According to GGA-PBEsol, Ba2Bi2O7 in Imma (remark: without LO-TO splitting) has an ω_max(Γ) of 613 cm-1.
According to GGA-PBEsol, MgTaF6 in Fm-3m (remark: without LO-TO splitting) has an ω_max(Γ) of 673 cm-1.